r2SCAN+rVV10 gives CsAsTe2 in P2_1/c a mean Bader charge (Cs) of 0.78 e, a mean Bader charge (As) of 0.11 e and a mean Bader charge (Te) of -0.44 e.
r2SCAN+rVV10 predicts that NaAgCl5 in C2/c has a mean Bader charge (Na) of 0.88 e, a mean Bader charge (Ag) of 0.82 e and a mean Bader charge (Cl) of -0.34 e.
r2SCAN meta-GGA predicts that La2Cu3GaSn4 in P-4m2 has a mean Bader charge (La) of 1.50 e, a mean Bader charge (Cu) of -0.42 e, a mean Bader charge (Ga) of -0.19 e and a mean Bader charge (Sn) of -0.39 e.
r2SCAN meta-GGA gives Sc3Ni20B6 in Fm-3m a mean Bader charge (Sc) of 1.57 e, a mean Bader charge (Ni) of -0.13 e and a mean Bader charge (B) of -0.35 e.
r2SCAN meta-GGA predicts that SrCa2B18 in P4/mmm has a mean Bader charge (Sr) of 1.54 e, a mean Bader charge (Ca) of 1.58 e and a mean Bader charge (B) of -0.26 e.
r2SCAN meta-GGA gives Sc3Ag2Zn3 in P-62m a mean Bader charge (Sc) of 1.55 e, a mean Bader charge (Ag) of -1.38 e and a mean Bader charge (Zn) of -0.63 e.
r2SCAN meta-GGA predicts that Na8Ti5O14 in P-1 has a mean Bader charge (Na) of 0.87 e, a mean Bader charge (Ti) of 2.27 e and a mean Bader charge (O) of -1.31 e.
r2SCAN meta-GGA predicts that TaNi3Pt4 in I4/mmm has a mean Bader charge (Ta) of 1.80 e, a mean Bader charge (Ni) of 0.26 e and a mean Bader charge (Pt) of -0.64 e.
r2SCAN meta-GGA gives Li8AuIn2 in R-3m a mean Bader charge (Li) of 0.85 e, a mean Bader charge (Au) of -2.44 e and a mean Bader charge (In) of -2.16 e.
r2SCAN meta-GGA predicts that Cu6OF11 in P1 has a mean Bader charge (Cu) of 1.45 e, a mean Bader charge (O) of -0.94 e and a mean Bader charge (F) of -0.70 e.
r2SCAN meta-GGA gives YFeGa in C2/m a mean Bader charge (Y) of 1.53 e, a mean Bader charge (Fe) of -0.70 e and a mean Bader charge (Ga) of -0.83 e.
r2SCAN+rVV10 gives Rb2MnPo2S6 in P6_3/mcm a mean Bader charge (Rb) of 0.82 e, a mean Bader charge (Mn) of 1.29 e, a mean Bader charge (Po) of 1.47 e and a mean Bader charge (S) of -0.98 e.
r2SCAN meta-GGA gives Fe2RuZnN in P4/mmm a mean Bader charge (Fe) of 0.63 e, a mean Bader charge (Ru) of -0.01 e, a mean Bader charge (Zn) of 0.16 e and a mean Bader charge (N) of -1.41 e.
r2SCAN meta-GGA predicts that TiP2O7 in P2_1/c has a mean Bader charge (Ti) of 2.48 e, a mean Bader charge (P) of 3.91 e and a mean Bader charge (O) of -1.47 e.
r2SCAN meta-GGA gives PbCd3(CO3)4 in R32 a mean Bader charge (Pb) of 1.55 e, a mean Bader charge (Cd) of 1.46 e, a mean Bader charge (C) of 2.37 e and a mean Bader charge (O) of -1.28 e.
r2SCAN+rVV10 gives C3H10CuO8 in P-1 a mean Bader charge (Cu) of 1.31 e, a mean Bader charge (H) of 0.53 e, a mean Bader charge (C) of 1.13 e and a mean Bader charge (O) of -1.25 e.